Computed values

Q: What does PBEsol on HSE06 geometries give for a N–N defect pair (N_O–N_O) in rutile SnO2 in P4_2/mnm, tetragonal (charge -1, spin 1/2, about Cs symmetry, nucleus: Sn with 6 O at 2.04 to 2.07 Å, 4.7 Å from the atom with the most spin) (remark: the isotropic part lacks core polarization)?
A: The isotropic ¹¹⁹Sn hyperfine coupling a is 29.5 MHz and the axial ¹¹⁹Sn hyperfine coupling b (A∥ = a + 2b) is 0.50 MHz.

Q: What does PBEsol on HSE06 geometries give for N on O's site next to Sn on In's site in bixbyite In2O3 in Ia-3 (charge +1, spin 1/2, on the In site with 6 O at a mean 2.18 Å, about C1 symmetry, nucleus: Sn with 5 O at 2.07 to 2.11 Å and 1 N at 2.12 Å, part of the defect, 2.12 Å from the atom with the most spin) (remark: the isotropic part lacks core polarization)?
A: The isotropic ¹¹⁹Sn hyperfine coupling a is 334 MHz and the axial ¹¹⁹Sn hyperfine coupling b (A∥ = a + 2b) is 5.90 MHz.

Task: estimate the PBEsol on HSE06 geometries result for a Sn substitutional on Zr (Sn_Zr) in monoclinic ZrO2 (charge -1, spin 1/2, about C1 symmetry, nucleus: Sn with 6 O at 2.07 to 2.37 Å, part of the defect and with the most spin) (remark: this charge is never the stable one; the isotropic part lacks core polarization).
Answer: isotropic ¹¹⁹Sn hyperfine coupling a -21472 MHz and axial ¹¹⁹Sn hyperfine coupling b (A∥ = a + 2b) -50.2 MHz

Q: What does r²SCAN on HSE06 geometries give for a Sn–Ba defect pair (Sn_Hf–Ba_Hf) in monoclinic HfO2 in P2_1/c, monoclinic (charge -1, spin 1/2, about C1 symmetry, nucleus: Sn with 6 O at 1.99 to 2.15 Å, part of the defect, 2.91 Å from the atom with the most spin) (remark: the isotropic part lacks core polarization)?
A: The isotropic ¹¹⁹Sn hyperfine coupling a is 116 MHz and the axial ¹¹⁹Sn hyperfine coupling b (A∥ = a + 2b) is 4.61 MHz.

Task: estimate the HSE06 result for a Sn substitutional on Hf (Sn_Hf) in tetragonal HfSiO4 in I4_1/amd, tetragonal (charge +1, spin 1/2, about C1 symmetry, nucleus: Sn with 7 O at 2.04 to 2.22 Å, part of the defect, 2.81 Å from the atom with the most spin) (remark: the isotropic part lacks core polarization).
Answer: isotropic ¹¹⁹Sn hyperfine coupling a 41.8 MHz and axial ¹¹⁹Sn hyperfine coupling b (A∥ = a + 2b) 2.83 MHz

Task: estimate the HSE06 result for a Sn–Fe defect pair (Sn_Ga–Fe_Ga) in GaN (charge +1, spin 5/2, about Cs symmetry, nucleus: Sn with 4 N at 2.03 to 2.04 Å, part of the defect, 3.24 Å from the atom with the most spin) (remark: the isotropic part lacks core polarization).
Answer: isotropic ¹¹⁹Sn hyperfine coupling a -19.6 MHz and axial ¹¹⁹Sn hyperfine coupling b (A∥ = a + 2b) -2.17 MHz